Formula	Symmetry	Method	Result
Br6CsHgU	P-31c	r²SCAN+U	nearest neighbours (U–Br) 2.70 Å; nearest neighbours (Hg–Br) 3.64 Å; nearest neighbours (Cs–Br) 3.82 Å
CdCsF4Li	P2_1/m	r²SCAN	nearest neighbours (Li–F) 1.79 Å; nearest neighbours (Cd–F) 2.18 Å; nearest neighbours (Cs–F) 2.77 Å
AlAtPo	P2_1/c	r²SCAN+rVV10	nearest neighbours (Al–At) 2.63 Å; nearest neighbours (Al–Po) 2.75 Å
AsBa2MgP	Cmc2_1	r²SCAN+rVV10	nearest neighbours (Mg–As) 2.69 Å; nearest neighbours (Mg–P) 2.75 Å; nearest neighbours (Ba–As) 3.17 Å
C3TaZr2	I4/mmm	r²SCAN	nearest neighbours (Ta–C) 2.23 Å; nearest neighbours (Zr–C) 2.29 Å
AgS4SnTe	Imma	r²SCAN	nearest neighbours (Ag–S) 2.54 Å; nearest neighbours (Sn–S) 2.67 Å; nearest neighbours (Te–S) 2.67 Å
Sc5MgAl4	P4/mmm	r²SCAN	nearest neighbours (Sc–Al) 2.92 Å; nearest neighbours (Sc–Mg) 3.07 Å
CaCl6NaPu	P-31c	r²SCAN+rVV10	nearest neighbours (Ca–Cl) 2.72 Å; nearest neighbours (Pu–Cl) 2.73 Å; nearest neighbours (Na–Cl) 2.83 Å
C17H12BrClN2O	P-1	r²SCAN+rVV10	nearest neighbours (C–Br) 1.90 Å
Ca2K3NbO6	C2/m	r²SCAN	nearest neighbours (Nb–O) 2.03 Å; nearest neighbours (Ca–O) 2.36 Å; nearest neighbours (K–O) 2.65 Å
Ag4Zn5	I4/mmm	r²SCAN	nearest neighbours (Ag–Zn) 2.67 Å; nearest neighbours (Zn–Zn) 2.71 Å
Al2Au6Ti	Fmmm	r²SCAN	nearest neighbours (Au–Au) 2.73 Å; nearest neighbours (Au–Al) 2.74 Å; nearest neighbours (Ti–Au) 2.77 Å